YGa5Al (space group P4/mmm) | LDA | density of states within about 0.4 eV of the Fermi level: 0.384 states/eV per atom
ordered MgSn0.25Ge0.75N2 (space group P1) | PBEsol | mean electron mass: 0.22 electron masses
(0 0 1)-oriented monoclinic EuI2 surface, d_slab = 7.7 Å | HSE06 | electron affinity: 2.17 eV
Be2SnPbPAs3 (space group P1) | WC (remark: doubtful: it includes the strain energy of another functional's geometry) | energy of formation: -0.10 eV per atom
Hf2PtNiSi2 (space group R3m) | HSE06 (remark: doubtful) | mean electron mass: 0.98 electron masses
(1 1 0)-oriented TiIrCoAl surface (space group P4mm), d_slab = 10.6 Å | r2SCAN | work function: 4.60 eV
LaZn4 (space group Cmcm) | HSE06 | density of states within about 0.4 eV of the Fermi level: 0.479 states/eV per atom
Mn4Co8Pb3Sb (space group Pm-3m) | PBEsol+DMFT | largest lasting moment of a d shell in the paramagnet: 3.687 μB | largest instantaneous moment of a d shell: 3.808 μB